{"compound": "monoclinic ordered Ge₀.₅Si₂.₅N₄", "space_group": "Pm", "system": "under biaxial strain of +2.4% in the (010) plane, other dimensions fixed", "method": "HSE06@PBE", "computed smallest direct gap [eV]": 5.065}
{"compound": "orthorhombic CoPd", "space_group": "Cmmm", "system": "-2% [001] uniaxial strain", "method": "MACE-MPA-0 (machine-learned potential)", "volume [Å³ per atom]": 13.3}